Simulation summary

[DFT-PBEsol] Ga2AlPAs2 (space group I-4m2), (100) surface plane, 4.0 Å thin film: mean distance to the nearest neighbour = 2.351 Å, distance between the film's outermost nuclei = 3.222 Å, shortest distance between two atoms = 2.282 Å
[DFT-PBE] Zr3RuW2Si3, (010) film, about 12 Å thick ({10-10} on the underlying hexagonal axes), with Pt for the outermost Si: mean distance to the nearest neighbour = 2.595 Å, height between the outermost atoms = 10.60 Å, distance from a replaced site to the nearest atom of the rest of the film = 2.647 Å
[DFT-PBE] CoFe (space group P-6m2), (11-20) surface, 4.9 Å film (remark: doubtful): mean distance to the nearest neighbour = 2.329 Å, distance between the film's outermost nuclei = 3.537 Å, shortest distance between two atoms = 2.316 Å
[DFT-PBE] CoRhAl4 (space group R-3m), (11-20) surface plane, 8.1 Å thin film: mean distance to the nearest neighbour = 2.414 Å, distance between the film's outermost nuclei = 6.184 Å, shortest distance between two atoms = 2.363 Å
[DFT-PBE] Ga2CO (space group P3m1), (11-20) surface, 5.0 Å film: mean distance to the nearest neighbour = 1.937 Å, distance between the film's outermost nuclei = 3.660 Å, shortest distance between two atoms = 1.910 Å
[DFT-PBE] titanium monosilicide (space group Cmmm), (100) surface plane, 3.6 Å thin film: mean distance to the nearest neighbour = 2.666 Å, distance between the film's outermost nuclei = 2.001 Å, shortest distance between two atoms = 2.666 Å
[DFT-PBEsol] ScIn2Al3N6 (space group P31m), (10-10) surface, 14.8 Å film: mean distance to the nearest neighbour = 1.926 Å, distance between the film's outermost nuclei = 13.42 Å, shortest distance between two atoms = 1.806 Å
[DFT-PBEsol] NiCu3 (space group C2/m), (010) surface plane, 6.3 Å thin film: mean distance to the nearest neighbour = 2.418 Å, distance between the film's outermost nuclei = 4.909 Å, shortest distance between two atoms = 2.340 Å
[DFT-PBEsol] ordered Mg0.5Zn0.5O (space group P4/mmm), (110) surface plane, 10.6 Å thin film: mean distance to the nearest neighbour = 2.111 Å, distance between the film's outermost nuclei = 8.607 Å, shortest distance between two atoms = 2.094 Å
[DFT-PBEsol] SnSi2 (space group I4/mmm), (100) surface plane, 5.0 Å thin film: mean distance to the nearest neighbour = 2.607 Å, distance between the film's outermost nuclei = 3.195 Å, shortest distance between two atoms = 2.451 Å
[DFT-PBE] Y2AlSnGe2 (space group C2/m), (100) surface plane, 15.6 Å thin film: mean distance to the nearest neighbour = 2.863 Å, distance between the film's outermost nuclei = 13.66 Å, shortest distance between two atoms = 2.763 Å
[DFT-PBEsol] sodium bismuthide, thin film exposing the (10-10) face, thickness of about 9 Å, with substitution of the outermost Na by Li: mean distance to the nearest neighbour = 2.868 Å, height between the outermost atoms = 6.391 Å, distance from a replaced site to the nearest atom of the rest of the film = 2.646 Å
[DFT-PBEsol] BaSrTiSnO6 (space group I-4), (100) surface plane, 8.5 Å thin film: mean distance to the nearest neighbour = 2.050 Å, distance between the film's outermost nuclei = 7.959 Å, shortest distance between two atoms = 1.753 Å
[DFT-PBEsol] PtCu5 (space group P-3m1), (10-10) surface, 4.5 Å film: mean distance to the nearest neighbour = 2.447 Å, distance between the film's outermost nuclei = 3.318 Å, shortest distance between two atoms = 2.400 Å
[DFT-r2SCAN] hafnium diselenide (space group P2_1/c), (001) surface plane, 9.9 Å thin film: mean distance to the nearest neighbour = 2.564 Å, distance between the film's outermost nuclei = 9.231 Å, shortest distance between two atoms = 2.452 Å
[DFT-PBEsol] GeSiC (space group P3m1), (11-20) surface plane, 8.2 Å thin film: mean distance to the nearest neighbour = 1.967 Å, distance between the film's outermost nuclei = 8.276 Å, shortest distance between two atoms = 1.805 Å
[PBE+D3(BJ)] NiTe (space group R-3m), sheet, 3 layers: mean distance to the nearest neighbour = 2.480 Å, height between the outermost atoms = 16.70 Å, mean spacing of the layers = 6.493 Å
[DFT-PBEsol] TaNi3 (space group Pmmn), (100) surface, 4.2 Å film: mean distance to the nearest neighbour = 2.425 Å, distance between the film's outermost nuclei = 2.143 Å, shortest distance between two atoms = 2.420 Å
[DFT-PBE] BeNi3Al2, thin film exposing the (010) face, ~12 Å slab cut parallel to {110} of the cubic parent structure, with In occupying the outermost Al sites: mean distance to the nearest neighbour = 2.366 Å, height between the outermost atoms = 11.09 Å, distance from a replaced site to the nearest atom of the rest of the film = 2.598 Å
[PBE+D3(BJ)] TiSnS2Se2 (space group C2/m), 2D form, 1L nanosheet: mean distance to the nearest neighbour = 2.526 Å, height between the outermost atoms = 3.287 Å, lattice constant a = 3.521 Å, lattice constant b = 6.431 Å
[DFT-PBEsol] Ga2NP (space group Pmn2_1), (100) surface plane, 3.5 Å thin film: mean distance to the nearest neighbour = 1.949 Å, distance between the film's outermost nuclei = 2.733 Å, shortest distance between two atoms = 1.837 Å
[DFT-PBEsol] Si2Ge2H, 2D form, outermost H replaced by Br: mean distance to the nearest neighbour = 2.333 Å, height between the outermost atoms = 15.03 Å, distance from a replaced site to the nearest atom of the rest of the film = 2.223 Å
[DFT-r2SCAN] hafnium orthosilicate (space group Cmmm), (010) surface plane, 13.1 Å thin film: mean distance to the nearest neighbour = 1.838 Å, distance between the film's outermost nuclei = 12.30 Å, shortest distance between two atoms = 1.732 Å
[DFT-PBE] CaCrO4 (space group I41/amd), (110) surface, 7.8 Å film (remark: doubtful): mean distance to the nearest neighbour = 1.772 Å, distance between the film's outermost nuclei = 7.103 Å, shortest distance between two atoms = 1.640 Å